DFT results

At the optB86b-vdW level, cristobalite-type GeO2(101) (#92) (8.2 Å film) shows an IP of 8.66 eV.
At the HSE12s level, a thin (110)-oriented layer of BiTe4Tl5 (about 9 Å thick (on the ordered crystal's own axes), with In for the outermost Tl) shows an IP of 4.62 eV.
At the BLYP level, a thin (11-20)-oriented layer of AsCuSr (about 8 Å thick (on the ordered crystal's own axes), with P for the outermost As) shows an IP of 2.58 eV.
According to GGA-PBEsol, a nanosheet of ordered W0.5Mo0.5Te2 has an IP of 4.84 eV.
At the r²SCAN level, a nanosheet of ordered GaTe0.5Se0.5 (#186) (1 layer) (remark: doubtful) shows an IP of 5.74 eV.
According to rev-vdW-DF2, a nanosheet of FIrS (#156) (2 layers) (remark: doubtful) has an IP of 5.01 eV.
At the HSE level, a sheet of Cu2MoSe4 (I-42m) (2 layers) shows an IP of 5.86 eV.
At the GGA-PBEsol level, As5Ga6P(100) (#5) (11.9 Å film) shows an IP of 4.97 eV.
At the LDA level, Hg2S4Si(101) (#121) (5.0 Å film) shows an IP of 6.34 eV.
According to WC, the (110) surface of Rb2CoO3 (Cmce) (7.8 Å film) (remark: not the ground state) has an IP of 3.07 eV.
According to r2SCAN+D3(BJ), a sheet of Mo2Se3Te (P2/m) (3 layers) (remark: doubtful) has an IP of 5.23 eV.
At the PBEsol+D3(BJ) level, CdSe4TeZn4(100) (#119) (8.2 Å film) shows an IP of 5.42 eV.
At the r2SCAN+D3(BJ) level, delafossite AlCuO2(11-20) (#166) (5.7 Å film) shows an IP of 4.69 eV.
At the GGA-PBEsol level, the (010) surface of Ag2SiTe3 (Cc) (6.6 Å film) shows an IP of 5.13 eV.
Experimentally, BrCs (Pm-3m) has an ionisation energy of 7.29 eV (photoelectric threshold). According to HSE, BrCs(10-10) (#194) (12.9 Å film) has an IP of 5.50 eV.
At the HISS level, CuGePS(11-20) (#160) (7.5 Å film) shows an IP of 6.02 eV.
At the r2SCAN+D3(BJ)-ATM level, Cu3F2O2(010) (#14) (12.0 Å film) shows an IP of 5.94 eV.
According to HSE, the (110) surface of In2GaAs3 (C2221) (5.7 Å film) has an IP of 4.70 eV.
At the MGGAC level, Ba4I5P(100) (#12) (10.1 Å film) shows an IP of 5.02 eV.
According to HISS+SOC, HgK2SeTe(100) (#11) (15.9 Å film) has an IP of 4.35 eV.
According to r2SCAN+rVV10, a nanosheet of Br2CoO3Sb2 (#2) (1 layer) (remark: not the ground state) has an IP of 5.73 eV.
According to GGA-PBEsol, a thin (100)-oriented layer of N2SrTi (about 10 Å thick) has an IP of 3.45 eV.
According to GGA-PBEsol, Pb4S2Se3Sn(010) (#8) (4.2 Å film) has an IP of 4.69 eV.
According to HSE, CaN2Ti(100) (#59) (7.2 Å film) has an IP of 4.10 eV.